crystal; system; theory; remark; P–As bond-stretching force constant (4 nearest As neighbours) [eV/Å²]
zinc blende BAs; phosphorus-on-boron substitution (PB), charge state q = 0; HSE; "rough, as its electronic state depends on the k-points; the force constants are rough"; 6.7